DFT results

At the r²SCAN+rVV10 level, Mg2ZnCd3Se3Te3 (space group Cm) (remark: doubtful: it includes the strain energy of another functional's geometry) shows a mixing enthalpy with respect to R3m MgCdSeTe and R3m ZnCdSeTe of 0.580 meV/atom.